Simulation summary

At the r²SCAN level, Si_In (next to 1 As and 3 Sb) in ordered In0.5Al0.25Ga0.25Sb0.75As0.25 (P1) (substituted fraction x = 1/8) shows an a-axis length of 4.405 Å, a b-axis lattice constant of 7.611 Å, a c-axis lattice parameter of 7.609 Å, a mean dopant–neighbour distance over the 4 closest atoms of 2.574 Å and an atomic volume change ΔΩ/Ω_0 of -0.732 %.
According to PBEsol, ordered InP0.25As0.5Sb0.25 (Pmm2) has an a-axis length of 4.341 Å, a b-axis lattice constant of 8.717 Å and a c-axis lattice parameter of 6.127 Å.
At the PBE level, SnSi5C6 (P31m) shows an a-axis length of 5.493 Å and a c-axis lattice parameter of 5.200 Å.
At the PBE level, InAlNSb (R3m) shows an a-axis length of 3.941 Å and a c-axis lattice parameter of 19.87 Å.
At the LDA level, MoN (P63/mmc) shows an a-axis length of 2.818 Å and a c-axis lattice parameter of 11.23 Å.
According to LDA, MgCuO2 (I41/amd) has an a-axis length of 3.999 Å, a calculated density of 5.493 g/cm³, a mean NN distance of 2.003 Å and a shortest interatomic distance d_min of 2.003 Å.
According to r²SCAN, ordered Rb2S0.5Te0.5 (R-3m) has an a-axis length of 5.778 Å and a c-axis lattice parameter of 28.30 Å.
According to PBEsol, ordered Mg0.25Cd0.25Zn0.5O (Cm) has an a-axis length of 12.21 Å, a b-axis lattice constant of 3.319 Å, a c-axis lattice parameter of 5.768 Å, a calculated density of 5.338 g/cm³, a mean NN distance of 1.999 Å and a conventional unit cell angle β of 118.0 deg.
At the PBE level, a 2D sheet of ZrSSe shows an a-axis length of 6.477 Å, a b-axis lattice constant of 7.485 Å and a height difference Δz between the highest and lowest atoms of 3.221 Å.
According to PBEsol, I_Se in Li2Mg3As2Se (P4/mmm) (substituted fraction x = 1/4) has an a-axis length of 3.927 Å, a c-axis lattice parameter of 9.742 Å, a mean dopant–neighbour distance over the 6 closest atoms of 2.880 Å and an atomic volume change ΔΩ/Ω_0 of 1.865 %.
At the PBE level, Mn_Ti in Hf2TiC3 (P-3m1) (substituted fraction x = 1/4) shows an a-axis length of 3.219 Å, a c-axis lattice parameter of 7.813 Å, a mean dopant–neighbour distance over the 6 closest atoms of 2.199 Å and an atomic volume change ΔΩ/Ω_0 of -1.032 %.
At the r²SCAN level, B substituting for N (next to 4 Nb and 2 Ta) in TaNbN2 (Imm2) (25% B) shows an a-axis length of 2.996 Å, a b-axis lattice constant of 11.52 Å, a c-axis lattice parameter of 5.215 Å, a mean dopant–neighbour distance over the 6 closest atoms of 2.255 Å and an atomic volume change ΔΩ/Ω_0 of 4.005 %.
At the rev-vdW-DF2 level, Li_Ge in ScGeSbTe4 (R3m) (substituted fraction x = 1/4) shows an a-axis length of 4.175 Å, a c-axis lattice parameter of 40.94 Å, a mean dopant–neighbour distance over the 6 closest atoms of 2.929 Å and an atomic volume change ΔΩ/Ω_0 of -1.271 %.
According to PBEsol, ordered Ge0.5Si0.5C (R3m) has an a-axis length of 3.164 Å, a c-axis lattice parameter of 15.51 Å, a calculated density of 4.621 g/cm³, a mean NN distance of 1.909 Å and an average distance between Ge and its 4 nearest neighbours of 1.965 Å.
According to PBEsol, RhCuAl2 (P4/mmm) has an a-axis length of 2.971 Å, a c-axis lattice parameter of 5.959 Å, a calculated density of 6.957 g/cm³, a mean NN distance of 2.574 Å and a shortest interatomic distance d_min of 2.573 Å.
At the PBEsol level, Cu_Ni in MnFe3Ni2 (P4/mmm) (12.5% Cu doping) (remark: doubtful) shows an a-axis length of 2.453 Å, a c-axis lattice parameter of 10.61 Å, a mean dopant–neighbour distance over the 12 closest atoms of 2.489 Å and an atomic volume change ΔΩ/Ω_0 of 0.424 %.
At the PBEsol level, Sb_Se in ordered Cd0.5Hg0.5Se0.5Te0.5 (R3m) (substituted fraction x = 1/7) shows an a-axis length of 4.493 Å, a c-axis lattice parameter of 21.83 Å, a mean dopant–neighbour distance over the 4 closest atoms of 2.736 Å and an atomic volume change ΔΩ/Ω_0 of 0.912 %.
According to PBE, a slab cut parallel to the (010) plane of SiO2 (thickness: approx. 9 Å) has an a-axis length of 5.101 Å, a b-axis lattice constant of 8.421 Å, a mean NN distance of 1.581 Å and a height difference Δz between the highest and lowest atoms of 7.651 Å.
According to PBE+D3(BJ), ordered WS1.5Se0.5 (Pm) has an a-axis length of 7.142 Å, a b-axis lattice constant of 3.188 Å, a c-axis lattice parameter of 9.660 Å, a calculated density of 8.311 g/cm³, a mean NN distance of 2.426 Å and a conventional unit cell angle β of 99.50 deg.
According to PBEsol, PtPdSi2 (P21/m) has an a-axis length of 5.571 Å, a b-axis lattice constant of 3.534 Å and a c-axis lattice parameter of 5.985 Å.
According to PBEsol, Ga2AlAs2Sb (Imm2) has an a-axis length of 4.124 Å, a b-axis lattice constant of 4.126 Å, a c-axis lattice parameter of 17.44 Å, a calculated density of 4.901 g/cm³, a mean NN distance of 2.500 Å and a shortest interatomic distance d_min of 2.479 Å.
According to PBE+D3(BJ), ZrSn3S4Se4 (P3m1) has an a-axis length of 3.723 Å and a c-axis lattice parameter of 23.76 Å.
According to PBE, Ag2CdSn (P21/m) has an a-axis length of 5.638 Å, a b-axis lattice constant of 4.924 Å, a c-axis lattice parameter of 6.054 Å, a calculated density of 8.831 g/cm³, a mean NN distance of 2.963 Å and a conventional unit cell angle β of 90.67 deg.
At the PBEsol level, Ga_Sn in zinc-blende Sn0.5Ge0.5 (substituted fraction x = 1/16) shows an a-axis length of 6.082 Å, a mean dopant–neighbour distance over the 4 closest atoms of 2.485 Å and an atomic volume change ΔΩ/Ω_0 of -1.375 %.